Simulation summary

1. amorphous InGaZnO4, In atom (neighbours O at 2.14, 2.16, 2.18, 2.19, 2.23 and 2.27 Å; nearest metal Zn at 3.08 Å; 6.01 Å from the defect) at an O vacancy (charge +1; the missing O was bonded to 2 In, 1 Ga and 1 Zn; nearest metals Zn at 2.2 Å, In at 2.3 Å, In at 2.3 Å, Ga at 2.5 Å and Zn at 3.3 Å): HSE06 on r2SCAN geometries (remark: not checked against measurements; a learned potential made the glass; the structure isn't a minimum in HSE06; it may ionize in a larger cell; this method's Ga and In couplings were 30 to 70% too small in two measured radicals; the isotropic part lacks core polarization; this form is never the stable one in HSE06) isotropic hyperfine constant A_iso of ¹¹⁵In 66.4 MHz, ¹¹⁵In A-tensor principal value (smallest by absolute value) 65.2 MHz, principal hyperfine parameter Aii of ¹¹⁵In (second largest in magnitude) 65.3 MHz, largest-magnitude principal value of the ¹¹⁵In hyperfine tensor 68.6 MHz